Computed values

When the (100) face of tetragonal AgHg2AlSe4 in I-42m (film thickness 6.0 Å) is calculated with DFT-HSE06, the surface energy σ is 0.28 J/m2.

When the (010) surface of Ba2PdPH in P21/m (8.8 Å film) is calculated with DFT-PBEsol, the surface energy σ is 0.61 J/m2.

We ran DFT-PBEsol on the (110) face of cubic Ra2Sn in Fm-3m (film thickness 9.0 Å) and found that its surface energy σ is 0.42 J/m2.

When the (010) face of monoclinic LaPdAuSn2 in P2_1/m (film thickness 6.9 Å) is calculated with DFT-PBEsol, the surface energy σ is 1.07 J/m2.

We ran WC on the (010) surface of BaPt2InSn in P21/m (4.7 Å film) (remark: doubtful: it includes the strain energy of another functional's geometry) and found that its surface energy σ is 0.88 J/m2.

We ran DFT (LDA) on the (11-20) face of trigonal LiSrZnF6 in P312 (film thickness 7.7 Å) (remark: doubtful: it includes the strain energy of another functional's geometry) and found that its surface energy σ is 0.66 J/m2.

When the (001) face of orthorhombic La2PdAs in Cmcm (film thickness 4.4 Å) is calculated with HSEsol (remark: doubtful: it includes the strain energy of another functional's geometry), the surface energy σ is 1.10 J/m2.

We ran DFT-HSE06 on the (010) surface of NiPS in Pca21 (11.0 Å film) (remark: doubtful: it includes the strain energy of another functional's geometry) and found that its surface energy σ is 0.11 J/m2.

When the (11-20) face of rhombohedral Pb4SnSSe4 in R3m (film thickness 8.5 Å) is calculated with PET-MAD-S 1.6 (machine-learned potential), the surface energy σ is 0.24 J/m2.

We ran DFT-r2SCAN on the (010) face of monoclinic Ta4CN in C2/m (film thickness 9.3 Å) and found that its surface energy σ is 3.35 J/m2.

When the (100) face of orthorhombic nickel monosilicide in Pmmn (film thickness 7.4 Å) is calculated with DFT-r2SCAN, the surface energy σ is 1.66 J/m2.

When the (101) surface of AgAl8 in I4/mmm (10.9 Å film) is calculated with DFT (LDA) (remark: doubtful: it includes the strain energy of another functional's geometry), the surface energy σ is 1.15 J/m2.

When the (110) face of cubic CaYAuSn in F-43m (film thickness 10.3 Å) is calculated with PET-MAD-S 1.6 (machine-learned potential), the surface energy σ is 0.82 J/m2.

When the (10-10) surface of PdNiSn2 in P-3m1 (6.9 Å film) is calculated with BEEF-vdW (remark: doubtful: it includes the strain energy of another functional's geometry), the surface energy σ is 0.97 J/m2.

When the (010) face of orthorhombic Sr2PdO3 in Immm (film thickness 8.0 Å) is calculated with DFT-r2SCAN, the surface energy σ is 1.24 J/m2.

We ran DFT-HSE06 on the (001) face of monoclinic MgAgF4 in P2_1/c (film thickness 5.4 Å) (remark: doubtful: it includes the strain energy of another functional's geometry) and found that its surface energy σ is 0.41 J/m2.